Compound & System & Theory & Result \\
\hline
intermediate in the aqueous oxidation of the Si-Si bond of Si(GeH3)(SiH3)(OH)-SiH3 (a cluster model of SiGe) by HO2⁻ & 3 further explicit waters, etchant at 1 mol/L, multistep oxidation; at this point: adduct & ωB97M-V/SMD//B3LYP-D4 & Si-Si Wiberg bond order (bond to the leaving group) 0.91; intrinsic atomic orbital charge on the central Si 0.83 e; intrinsic atomic orbital charge on the leaving Si 0.32 e \\
first transition state in the aqueous oxidation of the Si-Si bond of Si(SiH3)2(OH)-SiH3 (a cluster model of silicon) by H2O2 with NH3 & 3 further explicit waters, etchant at 1 mol/L, its parts already together, multistep oxidation; at this point: Si-O forms and H transfer & ωB97M-V/SMD//B3LYP-D4 & Si-Si Wiberg bond order (bond to the leaving group) 0.92; intrinsic atomic orbital charge on the central Si 0.62 e; intrinsic atomic orbital charge on the leaving Si 0.33 e; Si-O Wiberg bond order (forming bond) 0.23 \\